{"formula": "ordered Hg0.5Zn0.5S", "sg": "P3m1, #156", "xc": "Stillinger-Weber (force field)", "remark": "without LO-TO splitting", "highest optical phonon frequency at Γ [cm⁻¹]": 449}
{"formula": "GaAlNAs", "sg": "P3m1, #156", "xc": "SevenNet-0 (machine-learned potential)", "remark": "without LO-TO splitting", "highest optical phonon frequency at Γ [cm⁻¹]": 600}
{"formula": "fluorite-type strontium chloride", "case": "+1% equibiaxial strain in (001)", "xc": "DFT (PBE)", "remark": "without LO-TO splitting", "highest optical phonon frequency at Γ [cm⁻¹]": 173}
{"formula": "Au3AsS3", "sg": "R3c, #161", "xc": "SevenNet-0 (machine-learned potential)", "remark": "without LO-TO splitting", "highest optical phonon frequency at Γ [cm⁻¹]": 312}